DFT results

We ran WC on NbO6Rb2Ta (Imm2) (sheared by +3.38% between the [010] and [100] axes) and found that its average electron effective mass is 0.56 m0.